Computed values

1. cubic NiCu$_2$In (F$\bar{4}$3m), in the NiCu$_2$Al lattice: PBEsol DOS near E$_F$ (about ±0.2 eV) 0.364 states/eV per atom, average Fermi velocity 9.014 10⁵ m/s, highest spin moment of any atom 0.000 μ_B, isotropically averaged Drude plasma energy 8.347 eV, direction-averaged ρλ 6.525 10⁻¹⁶ Ω m²
2. hcp lanthanum, -0.75% biaxial strain parallel to (10$\bar{1}$0): PBEsol+SOC DOS near E$_F$ (about ±0.2 eV) 1.879 states/eV per atom
3. cubic LaAg (Pm$\bar{3}$m): PBE DOS near E$_F$ (about ±0.2 eV) 1.114 states/eV per atom, average Fermi velocity 4.365 10⁵ m/s
4. L21 YCu$_2$In: WC DOS near E$_F$ (about ±0.2 eV) 0.344 states/eV per atom, average Fermi velocity 6.773 10⁵ m/s
5. gamma-VH2 (Fm-3m): PBE DOS near E$_F$ (about ±0.2 eV) 0.497 states/eV per atom, average Fermi velocity 3.286 10⁵ m/s
6. NaCl-type yttrium antimonide: MS2 DOS near E$_F$ (about ±0.2 eV) 0.136 states/eV per atom
7. 4H-Ag (P63/mmc): LDA DOS near E$_F$ (about ±0.2 eV) 0.264 states/eV per atom, average Fermi velocity 13.86 10⁵ m/s
8. tetragonal AgAlSi (P4/nmm): PBE DOS near E$_F$ (about ±0.2 eV) 0.279 states/eV per atom
9. hexagonal Ti$_2$Ga (P6$_3$/mmc), -4.5% biaxial strain parallel to (0001): LDA DOS near E$_F$ (about ±0.2 eV) 0.890 states/eV per atom, strain energy E$_s$ 69.31 meV per atom, average in-plane stress (σ$_{xx}$ + σ$_{yy}$)/2 (tensile > 0) -17.88 GPa
10. AlVC2 (R-3m): PW91 DOS near E$_F$ (about ±0.2 eV) 0.250 states/eV per atom, average Fermi velocity 5.243 10⁵ m/s
11. rock-salt LaP (Fm-3m), at 4 GPa: PBEsol (remark: doubtful) DOS near E$_F$ (about ±0.2 eV) 0.129 states/eV per atom
12. hcp zinc: PBEsol DOS near E$_F$ (about ±0.2 eV) 0.175 states/eV per atom, isotropically averaged Drude plasma energy 9.214 eV, ω$_p$ (basal plane) 8.434 eV, c-axis unscreened plasma energy 10.60 eV, direction-averaged ρλ 9.185 10⁻¹⁶ Ω m², ρλ figure of merit for basal-plane transport 10.53 10⁻¹⁶ Ω m²; vs lab value: plasma energy = 10 eV, plasma energy = 10.01 eV
13. L21 TiPd$_2$Al: r2SCAN DOS near E$_F$ (about ±0.2 eV) 0.796 states/eV per atom, average Fermi velocity 3.219 10⁵ m/s
14. tetragonal Ge$_2$SiC (P$\bar{4}$m2): LDA DOS near E$_F$ (about ±0.2 eV) 0.059 states/eV per atom
15. hexagonal ruthenium aluminide (P$\bar{6}$m2): LDA DOS near E$_F$ (about ±0.2 eV) 0.532 states/eV per atom, average Fermi velocity 6.232 10⁵ m/s
16. hcp rhenium, +1.5% biaxial strain parallel to (10$\bar{1}$0): PBEsol DOS near E$_F$ (about ±0.2 eV) 0.796 states/eV per atom, isotropically averaged Drude plasma energy 7.624 eV, direction-averaged ρλ 5.964 10⁻¹⁶ Ω m², strain energy E$_s$ 13.73 meV per atom, average in-plane stress (σ$_{xx}$ + σ$_{yy}$)/2 (tensile > 0) 10.17 GPa
17. alpha-hafnium: PBE+SOC DOS near E$_F$ (about ±0.2 eV) 0.799 states/eV per atom, average Fermi velocity 3.768 10⁵ m/s
18. cubic Ir$_2$B (Fm$\bar{3}$m): r2SCAN DOS near E$_F$ (about ±0.2 eV) 0.932 states/eV per atom, average Fermi velocity 6.482 10⁵ m/s, isotropically averaged Drude plasma energy 10.46 eV, direction-averaged ρλ 3.584 10⁻¹⁶ Ω m²
19. cubic Cd$_2$ZnGe (F$\bar{4}$3m): PBEsol+D3(BJ) DOS near E$_F$ (about ±0.2 eV) 0.325 states/eV per atom, average Fermi velocity 9.632 10⁵ m/s
20. B2 CuZn: PBE+D3 DOS near E$_F$ (about ±0.2 eV) 0.244 states/eV per atom, average Fermi velocity 13.58 10⁵ m/s
21. tetragonal Ta$_2$CuAl$_5$ (P4/mmm): PW91 DOS near E$_F$ (about ±0.2 eV) 0.514 states/eV per atom
22. C54 titanium disilicide, under uniaxial strain of +0.75% in the [010] direction: PBE DOS near E$_F$ (about ±0.2 eV) 0.374 states/eV per atom, strain energy E$_s$ 0.691 meV per atom, axial stress under uniaxial loading (tensile positive) 2.213 GPa
23. tetragonal PtAlCu$_2$ (I$\bar{4}$m2): PBE DOS near E$_F$ (about ±0.2 eV) 0.348 states/eV per atom, average Fermi velocity 7.951 10⁵ m/s
24. hexagonal ZrPt$_3$ (P6$_3$/mmc), in the ZrNi$_3$ lattice: PW91 (remark: doubtful) DOS near E$_F$ (about ±0.2 eV) 0.116 states/eV per atom